Simulation summary

compound  space group  theory  result
Sc$_{2}$Ir$_{3}$Zn  #164  r2SCAN meta-GGA  volume 15.5 Å³/atom
Na$_{3}$Mg$_{2}$TcO$_{6}$  #12  r2SCAN meta-GGA  quadrupole coupling size (Tc) 32.2 MHz; highest NQR line (Tc) 5.32 MHz